rev-vdW-DF2 predicts that the band of the antisymmetric N-H stretch of weakly hydrogen-bonded NH2 bonded to Hf and Si (one mode per cell) at the reacting site after the step N-H* + Hf(OMe)4 → N-Hf(OMe)3* + MeOH on β-Si3N4(0001) with 6.0 NH2/nm² and 6.0 NH/nm² (1.5 nm² per periodic cell) (remark: not checked against measurements; the product may have lower forms) has an out-of-plane IR intensity per cell of 3.0 km/mol.
r²SCAN+rVV10 predicts that the band of the bend of SiH bonded to three Si (6 modes per cell) at the reacting site before the step Cl* + H* → HCl(g) (at two bonded surface atoms (Si-Cl and Si-H)) on Si(110) surface with all other sites capped by H (1.3 nm² per periodic cell) (remark: not checked against measurements; this method's intensities are noisy on Si and Ge, and weak ones by twofold or more) has an out-of-plane IR intensity per cell of 4.0 km/mol.
DFT (PBEsol) predicts that the band of the skeletal bend at Al bonded to four N (mixed with the antisymmetric Al-N stretch of N bonded to three Al and Si; skeletal bend at Si bonded to three C and N; the lower in wavenumber of 2 such; one mode per cell) at the reacting site after the step SiMe3(NMe2) → SiMe3* + NMe2* on bare AlN(10-10) (0.9 nm² cell) (remark: not checked against measurements; the product may have lower forms; rough, from few k-points) has an in-plane infrared intensity Ix + Iy per cell of 270 km/mol.
r²SCAN+rVV10 predicts that the band of the Si-O stretch of OH bonded to Si (mixed with the bend of OH bonded to Si; motion of the slab's own bonds; 5 modes per cell) at the reacting site before the step O-H* + HfBr4 → O-HfBr3* + HBr on (101) surface of α-cristobalite SiO2 with 4.9 Q³ silanols/nm² (1.6 nm² per periodic cell) (remark: not checked against measurements) has an out-of-plane IR intensity per cell of 540 km/mol.
rev-vdW-DF2 predicts that the band of the antisymmetric C-H stretch of CH3 bonded to N (the higher in wavenumber of 2 such; 3 modes per cell) at the reacting site after the step Ge-H* + Hf(NMe2)4 → Ge-Hf(NMe2)3* + HNMe2 on Ge(100)-(2×1), with one H on each dimer atom (1.3 nm² cell) (remark: not checked against measurements; the product may have lower forms) has an out-of-plane IR intensity per cell of 4.8 km/mol.
DFT (PBEsol) gives the band of the O-H stretch of hydrogen-bonded OH bonded to two Al (one mode per cell) at the reacting site after the step O-H* + MoOCl4 → O-MoOCl3* + HCl on hydroxylated α-Al2O3(0001) surface with 15.3 bridging OH groups per nm² (1.4 nm² per periodic cell) (remark: not checked against measurements; the product may have lower forms) an out-of-plane IR intensity per cell of 1.6 km/mol.
DFT (PBEsol) predicts that the band of the bend of OH bonded to two Hf (the higher in wavenumber of 2 such; 2 modes per cell) at the reacting site before the step O-H* + Hf(OMe)4 → O-Hf(OMe)3* + MeOH on hydroxylated monoclinic HfO2(-111) slab carrying 2.3 bridging and 2.3 terminal OH groups per square nanometer (1.3 nm² per periodic cell) (remark: not checked against measurements) has an out-of-plane IR intensity per cell of 0.7 km/mol.